Simulation summary

compound	system	method	remark	result
CdF2(111) slab	reaction Cd* + 2 F* + 2 CH4(g) → Cd vacancy + Cd(CH3)2(g) + 2 HF(g) at a top Cd atom (originally bonded to 7 F), lateral cell area of 1.50 nm²	rev-vdW-DF2//r²SCAN+rVV10	r2SCAN+rVV10 missed its lab check on which materials etch	overall energy of reaction per atom etched 5.14 eV
clean Ru(0001)	reaction HfCl4 → HfCl3* + Cl* at a full inhibitor layer of (dimethylamino)trimethylsilane (bound by SiMe3(NMe2) → SiC5H14N* + ½ H2; 1.9 per nm²), less one molecule per cell,, lateral cell area: 1.57 nm²	r²SCAN+rVV10	not checked against measurements	E_TS − E(separated reactants) -2.52 eV; activation barrier from the adsorbed state 0.66 eV; change in transition-state energy due to the inhibitor (inhibited − uninhibited, most favorable site on each) 0.30 eV; ΔE_rxn (separated reactants → adsorbed products) -2.95 eV